Formula	Symmetry	Method	Remark	Result
K3NdSe6Y2	C2/m, No. 12	r²SCAN+rVV10	4f levels left out	theoretical lowest direct bandgap 2.68 eV
Ti	Fmmm, No. 69	r2SCAN	-	real dielectric function ε1(633 nm) -1.3; imaginary dielectric function ε2(633 nm) 12